Simulation summary

[SevenNet-l3i5 (machine-learned potential)] Si3CGe2 in #156, neutral germanium vacancy (site 1 of 4), 36-site supercell, all Δμ = 0 relative to the elemental phases: E_form = 0.30 eV
[PBEsol] NdRh2Si2 in I4/mmm, neutral Nd-on-Rh antisite, 25-atom cell, from the pure elements: E_form = 3.93 eV
[r2SCAN] Ag2CO3 in P21/m, neutral O vacancy (3-fold site), 36-atom cell, from the pure elements (remark: doubtful: it includes the strain energy of another functional's geometry): E_form = 3.84 eV
[PBEsol] epsilon-Fe2N-type W2C, neutral carbon vacancy (site 1 of 2), 27-atom host supercell, C-rich regime: E_form = 0.48 eV
[PBEsol] WAl5 in #182, neutral aluminum vacancy (site 1 of 3), 36-atom host supercell, Al-rich regime: E_form = 1.82 eV
[r2SCAN] SnPbSSe, neutral S-on-Se antisite in a sheet, 36-atom cell, from the pure elements (remark: doubtful: it includes the strain energy of another functional's geometry): E_form = -0.24 eV
[PBE+D3(BJ)] Li3As in P6/mmm, neutral As vacancy, 32-atom cell, As-rich (remark: doubtful: it includes the strain energy of another functional's geometry): E_form = 3.81 eV
[PBEsol] ordered Hf0.5Zr0.5O2 in #59, neutral oxygen vacancy (site 3 of 4), 48-site supercell, all Δμ = 0 relative to the elemental phases (remark: doubtful): E_form = 6.18 eV